monoclinic hafnium oxide (space group P2₁/c), Sr_{Hf}-C_{O} pair
functional: HSE
remark: C_O–Sr_Hf(+4) may not be converged; shallow levels aren't counted
highest stable charge: 4 e